First-principles data

tetragonal Fe2CoNi (P4/mmm) | GGA-PBEsol | volume 11.0 Å³/atom